Calculated properties

interstitial O near the interface of Al2SiO5 on GaN(0001), 0.4 Å into the amorphous Al2SiO5 from interface 2, the N face, (000-1), of GaN against Al2SiO5, bonded to 1 H + 1 N at charge 0, bonded to 2 Al at charge -2 / HSE06 (remark: one site in one model; includes a wider rearrangement of the stack; the defect moves or rebonds away from this site; this method missed its lab check) / 0/-2 trap level above the GaN valence band edge: 0.68 eV / depth of the (0/-2) level below the GaN conduction band minimum: 2.53 eV / Et − Ev (0/-2), a-Al2SiO5: 1.62 eV / EC − Et (0/-2, a-Al2SiO5): 4.10 eV
N vacancy with added H near the interface of Si3N4 on the polar faces of GaN, in the GaN, 3.9 Å away from interface 1 with Si3N4, gallium face (0001) / r²SCAN (remark: one site in one model; one charge is only metastable; the same calculation in HSE06 missed its lab check) / 0/-1 trap level above the GaN valence band edge: 3.06 eV
O on N's site with added H near the interface of Al2O3 on GaN(0001), in the GaN, 6.2 Å away from interface 2 with Al2O3, nitrogen face (000-1) / TASK (remark: one site in one model; a metastable level in HSE06; the passivant doesn't stay bonded at the defect; the same calculation in HSE06 missed its lab check) / +1/0 trap level above the GaN valence band edge: 0.46 eV
an O vacancy near the interface of SiO2 on GaN(1-100), 5.4 Å into the amorphous SiO2 from interface 1, at a site bonded to 2 Si / HISS (remark: one site in one model; the same calculation in HSE06 missed its lab check) / +2/0 trap level above the GaN valence band edge: 1.29 eV